Computed values

We ran AM05 on orthorhombic Ru3CuAl6 (space group #38) and found that its average DOS within approximately ±0.4 eV of the Fermi level is 0.348 states/eV per atom.

When a neutral Y-on-W antisite in Y3WO7 (space group C2221) (44-atom cell) is calculated with r²SCAN, the average DOS within approximately ±0.4 eV of the Fermi level is 0.173 states/eV per atom.

When HfCoGe2 (space group P4/nmm) is calculated with PET-OMat-S (machine-learned potential), the Hill-averaged shear modulus G_H is 76.23 GPa, the Young's modulus (Voigt–Reuss–Hill average) is 191.6 GPa, the single-crystal elastic constant C11 is 214.1 GPa, the single-crystal elastic constant C12 is 83.16 GPa, the single-crystal elastic constant C13 is 100.9 GPa and the single-crystal elastic constant C33 is 184.2 GPa.

When Ta substituting for Nb (site 2 of 2) in Ti5Nb3CN7 (space group Cm) (1 in 6) is calculated with r2SCAN+SOC, the average DOS within approximately ±0.4 eV of the Fermi level is 0.397 states/eV per atom.

We ran r²SCAN on a neutral oxygen vacancy defect (Vac_O) in cubic Mn7CdO12 (space group #204) (simulation box of 40 atoms) and found that its average DOS within approximately ±0.4 eV of the Fermi level is 0.188 states/eV per atom, its net spin magnetisation per cell is 54 Bohr magnetons and its highest spin moment of any atom is 3.791 Bohr magnetons.

When orthorhombic Ca2IrPtSn4 (space group #38) is calculated with SevenNet-l3i5 (machine-learned potential), the mean atomic volume is 23.3 Å3/atom.

When a thin (100)-oriented layer of Pd4Au4Ag (about 8 Å thick, orientation given in the ordered crystal's axes, with copper in place of the outermost gold) is calculated with r²SCAN, the average DOS within approximately ±0.2 eV of the Fermi level is 0.750 states/eV per atom.

We ran HSE06 on the (110) surface plane of tetragonal Hf4CoAg (space group #123) (d_slab = 4.5 Å) and found that its average DOS within approximately ±0.2 eV of the Fermi level is 0.546 states/eV per atom, its spin polarization around the Fermi energy is 29.04 % and its highest spin moment of any atom is 1.548 Bohr magnetons.

When a neutral Ge vacancy (site 3 of 6) in SnSiGe2 (space group Pmm2) (32-atom cell) is calculated with r²SCAN, the calculated HOMO-LUMO gap is 0.000 eV.

When the (100) surface of ScRh2Si (space group I4/mmm) (8.2 Å film) is calculated with r²SCAN, the average distance from each atom to its closest neighbor is 2.562 Å, the extent of the slab's atomic coordinates along the surface normal is 6.839 Å and the shortest interatomic contact is 2.525 Å.

We ran PBEsol on nitrogen-site oxygen (O_N) (site 3 of 4) in orthorhombic Hf2CN (space group #25) (substituted fraction x = 1/8) and found that its average DOS within approximately ±0.4 eV of the Fermi level is 0.204 states/eV per atom.

We ran SevenNet-l3i5 (machine-learned potential) on orthorhombic ScFe2GeC (space group #63) and found that its ΔH_f is -0.42 eV atom⁻¹.